DFT results

crystal, space group, theory, result
Fe3O6V, R32, r2SCAN+U, density 5.12 g cm⁻³
Cs3NiS3, P6_3/m, r²SCAN, V/N 40.8 Å^3/atom